Calculated properties

r²SCAN+rVV10 predicts that polar orthorhombic (Pca21) ZrO2 with Ba on 3.12% of the cation sites and compensating vacancies on 1.56% of the O sites ((001) film at +3% biaxial strain, one quasi-random Zr31BaO63 cell) has an effective coordination number of Ba of 7.0, a mean bond distance of Ba to its bonded neighbours of 2.630 Å, an effective coordination number of Zr of 6.2, a mean bond distance of Zr to its bonded neighbours of 2.150 Å, an effective coordination number of O of 3.1 and a mean bond distance of O to its bonded neighbours of 2.152 Å. r²SCAN+rVV10 predicts that Ba-doped polar orthorhombic ZrO2 (Pca2₁) with Ba on 9.38% of cation sites and charge-compensating vacancies on 4.69% of O sites (fully relaxed, single Zr29Ba3O61 SQS) (remark: the polar phase is strongly distorted) has an effective coordination number of Ba of 7.0, a mean bond distance of Ba to its bonded neighbours of 2.586 Å, an effective coordination number of Zr of 6.3, a mean bond distance of Zr to its bonded neighbours of 2.138 Å, an effective coordination number of O of 3.2 and a mean bond distance of O to its bonded neighbours of 2.143 Å. r²SCAN+rVV10 predicts that tetragonal (P42/nmc) Hf0.5Zr0.5O2 with Ba on 3.12% of the cation sites and compensating vacancies on 1.56% of the O sites (clamped to the polar phase's (111) plane at -3% biaxial strain, in its own lowest orientation, one quasi-random Zr16Hf15BaO63 cell) (remark: the tetragonal cell is distorted, and is tetragonal only on average) has an effective coordination number of Ba of 7.7, a mean bond distance of Ba to its bonded neighbours of 2.609 Å, an effective coordination number of Hf of 6.3, a mean bond distance of Hf to its bonded neighbours of 2.120 Å, an effective coordination number of Zr of 6.2 and a mean bond distance of Zr to its bonded neighbours of 2.128 Å. r²SCAN+rVV10 gives Ba-doped SrZrO3 perovskite (4 Ba replacing Sr per 8 f.u.) (one quasi-random cell, stress-free, space group Pmm2) (remark: not checked against measurements) an effective coordination number of Ba of 10.4, a maximum Ba displacement from the ideal position of 0.07 Å, an average Zr–ligand bond length of 2.098 Å, a min. Zr bond length of 2.078 Å, an effective coordination number of Zr of 6 and a maximum Zr displacement from the ideal position of 0.03 Å. r²SCAN+rVV10 predicts that ZrO2 with the monoclinic P21/c structure, Ba acceptors on 6.25% of the cation sublattice, O-site vacancies (3.12%) providing charge compensation (fully relaxed, single Zr30Ba2O62 SQS) has an effective coordination number of Ba of 5.8, a mean bond distance of Ba to its bonded neighbours of 2.574 Å, an effective coordination number of Zr of 6.5, a mean bond distance of Zr to its bonded neighbours of 2.138 Å, an effective coordination number of O of 3.3 and a mean bond distance of O to its bonded neighbours of 2.140 Å. r²SCAN+rVV10 gives Ba-doped polar orthorhombic HfO2 (Pca2₁) with Ba on 6.25% of cation sites and charge-compensating vacancies on 3.12% of O sites ((001) thin film under +2% biaxial strain, one quasirandom Hf30Ba2O62 supercell) an effective coordination number of Ba of 6.9, a mean bond distance of Ba to its bonded neighbours of 2.621 Å, an effective coordination number of Hf of 6.4, a mean bond distance of Hf to its bonded neighbours of 2.133 Å, an effective coordination number of O of 3.2 and a mean bond distance of O to its bonded neighbours of 2.135 Å. r²SCAN+rVV10 gives tetragonal (P42/nmc) Hf0.5Zr0.5O2 with Ba on 6.25% of the cation sites and compensating vacancies on 3.12% of the O sites (clamped to the polar phase's (111) plane at +2% biaxial strain, in its own lowest orientation, one quasi-random Hf15Zr15Ba2O62 cell) (remark: the tetragonal cell is distorted, and is tetragonal only on average) an effective coordination number of Ba of 6.9, a mean bond distance of Ba to its bonded neighbours of 2.601 Å, an effective coordination number of Hf of 6.3, a mean bond distance of Hf to its bonded neighbours of 2.128 Å, an effective coordination number of Zr of 6.6 and a mean bond distance of Zr to its bonded neighbours of 2.162 Å. r²SCAN+rVV10 predicts that HfO2 with the monoclinic P21/c structure, Ba acceptors on 3.12% of the cation sublattice, O-site vacancies (1.56%) providing charge compensation (epitaxially strained to the (001) plane of the polar phase at +3% biaxial strain, in its own lowest-energy orientation, single Hf31BaO63 SQS) has an effective coordination number of Ba of 5.7, a mean bond distance of Ba to its bonded neighbours of 2.535 Å, an effective coordination number of Hf of 6.5, a mean bond distance of Hf to its bonded neighbours of 2.127 Å, an effective coordination number of O of 3.3 and a mean bond distance of O to its bonded neighbours of 2.130 Å. r²SCAN+rVV10 gives monoclinic P21/c ZrO2 co-doped with Ba (6.25%) and Mo (6.25%) on the cation sublattice (fully relaxed, single Zr28Ba2Mo2O64 SQS) (remark: the monoclinic phase is strongly distorted) an effective coordination number of Ba of 6.7, a mean bond distance of Ba to its bonded neighbours of 2.512 Å, an effective coordination number of Zr of 6.2, a mean bond distance of Zr to its bonded neighbours of 2.129 Å, an effective coordination number of Mo of 5.0 and a mean bond distance of Mo to its bonded neighbours of 1.881 Å. r²SCAN+rVV10 predicts that rutile TiO2 with 1 Ba for Ti and 2 F for O in 8 formula units (lowest arrangement found, stress-free, space group Imm2) (remark: not checked against measurements; the rutile cell is partly reconstructed) has an effective coordination number of Ba of 5.7, a maximum Ba displacement from the ideal position of 0.71 Å, a maximum O displacement from the ideal position of 0.72 Å and a maximum F displacement from the ideal position of 0.46 Å. r²SCAN+rVV10 gives Ruddlesden-Popper Sr2TiO4 with 1 Ba for Sr in 4 formula units (stress-free, space group P4mm) (remark: not checked against measurements) an effective coordination number of Ba of 8.8, a maximum Ba displacement from the ideal position of 0.09 Å, an average Ti–ligand bond length of 1.958 Å, a min. Ti bond length of 1.941 Å, an effective coordination number of Ti of 6 and a maximum Ti displacement from the ideal position of 0.05 Å. r²SCAN+rVV10 predicts that a rocksalt SrO/BaO (001) superlattice (alternating 2 and 2 cation layers, stress-free, space group P4/nmm) (remark: not checked against measurements) has an effective coordination number of Ba of 5.8, a maximum Ba displacement from the ideal position of 0.08 Å and a maximum O displacement from the ideal position of 0.19 Å. r²SCAN+rVV10 predicts that the tetragonal (P42/nmc) phase of HfO2 doped with Ba on 6.25% of cation sites, with 3.12% of the O sites vacant for charge compensation (fully relaxed, single Hf30Ba2O62 SQS) (remark: the tetragonal cell is distorted, and is tetragonal only on average) has an effective coordination number of Ba of 7.5, a mean bond distance of Ba to its bonded neighbours of 2.611 Å, an effective coordination number of Hf of 6.6, a mean bond distance of Hf to its bonded neighbours of 2.134 Å, an effective coordination number of O of 3.3 and a mean bond distance of O to its bonded neighbours of 2.139 Å. r²SCAN+rVV10 gives Ba-doped polar orthorhombic Hf0.5Zr0.5O2 (Pca2₁) with Ba on 6.25% of cation sites and charge-compensating vacancies on 3.12% of O sites (fully relaxed, single Hf15Zr15Ba2O62 SQS) an effective coordination number of Ba of 6.8, a mean bond distance of Ba to its bonded neighbours of 2.607 Å, an effective coordination number of Hf of 6.6, a mean bond distance of Hf to its bonded neighbours of 2.127 Å, an effective coordination number of Zr of 6.4 and a mean bond distance of Zr to its bonded neighbours of 2.138 Å. r²SCAN+rVV10 gives rock-salt MgO with 1 Ba for Mg in 16 formula units (stress-free, space group Im-3m) (remark: not checked against measurements) an effective coordination number of Ba of 6, a maximum Ba displacement from the ideal position of 0.00 Å and a maximum O displacement from the ideal position of 0.24 Å. r²SCAN+rVV10 predicts that monoclinic P21/c ZrO2 co-doped with Ba (6.25%) and W (6.25%) on the cation sublattice (fully relaxed, single Zr28Ba2W2O64 SQS) has an effective coordination number of Ba of 6.6, a mean bond distance of Ba to its bonded neighbours of 2.510 Å, an effective coordination number of Zr of 6.3, a mean bond distance of Zr to its bonded neighbours of 2.131 Å, an effective coordination number of W of 5.5 and a mean bond distance of W to its bonded neighbours of 1.907 Å.